DFT results

Compound & System & Method & Remark & Result \\
\hline
interstitial hydrogen in amorphous indium tin oxide (In:Sn = 9:1) & E$_F$ at CBM, ½H$_2$ as reference state, 153-atom structure no. 3 & DD-PBE0 & a learned potential made the glass; not checked against measurements & min. E$_f$ over sites (charge state +1) -1.22 eV; formation energy of the charge -1 defect at its most stable site, with only hydrides counted in the -1 state 0.96 eV \\
interstitial hydrogen in amorphous indium tungsten oxide (In:W = 5:1) & E$_F$ at CBM, ½H$_2$ as reference state, 165-atom structure no. 2 & DFT-r2SCAN & a learned potential made the glass; not checked against measurements; includes a lasting rearrangement of the glass & ΔE$_f$ of OH adjacent to two trapped electrons at its lowest-energy site (q = -1) -0.17 eV \\
H_i in low-density a-InGaZnO$_4$ (ρ = 5.24 g/cm³) & E$_F$ at CBM, ½H$_2$ as reference state, 168-atom structure no. 6 & DD-PBE0 & a learned potential made the glass; not checked against measurements; includes a lasting rearrangement of the glass & ΔE$_f$ of OH adjacent to two trapped electrons at its lowest-energy site (q = -1) -0.76 eV \\
interstitial H atom in amorphous InGaSnZnO of composition In:Ga:Sn:Zn = 2:1:1:2 & E$_F$ at CBM, ½H$_2$ as reference state, 145-atom structure no. 3 & DFT-r2SCAN & a learned potential made the glass; not checked against measurements; includes a lasting rearrangement of the glass & ΔE$_f$ of OH adjacent to two trapped electrons at its lowest-energy site (q = -1) 0.00 eV \\
interstitial H in amorphous In-Si oxide (In:Si = 14:1) & 152-atom sample no. 2, Fermi level at the conduction band minimum, against ½H2 & HSE06 (relaxed in HSE06) & a learned potential made the glass; not checked against measurements; includes a lasting rearrangement of the glass & ΔE$_f$ of OH adjacent to two trapped electrons at its lowest-energy site (q = -1) 0.15 eV \\
interstitial H in amorphous In-Sn-Zn-O with an In:Sn:Zn atomic ratio of 4:1:1 & E$_F$ at CBM, ½H$_2$ as reference state, 150-atom structure no. 5 & HSE06 (relaxed in HSE06) & a learned potential made the glass; not checked against measurements; includes a lasting rearrangement of the glass & ΔE$_f$ of OH adjacent to two trapped electrons at its lowest-energy site (q = -1) 0.14 eV \\
interstitial H in amorphous In-Ga-Sn oxide (In:Ga:Sn = 4:1:1) & 155-atom sample no. 3, Fermi level at the conduction band minimum, against ½H2 & HISS & a learned potential made the glass; not checked against measurements & min. E$_f$ over sites (charge state +1) -1.31 eV; formation energy of the charge -1 defect at its most stable site, with only hydrides counted in the -1 state 0.76 eV \\
interstitial H in amorphous In-Hf-Zn oxide (In:Hf:Zn = 3:1:2) & 145-atom sample no. 5, Fermi level at the conduction band minimum, against ½H2 & HSE06 (relaxed in HSE06) & a learned potential made the glass; not checked against measurements; includes a lasting rearrangement of the glass & ΔE$_f$ of OH adjacent to two trapped electrons at its lowest-energy site (q = -1) -0.36 eV \\